Computed values

Nb-Cu-Zn compound NbCu2Zn3 (P4/mmm) by hybrid DFT (HSE06) => D(E) averaged from about 0.2 eV below to about 0.2 eV above EF 0.278 states/eV per atom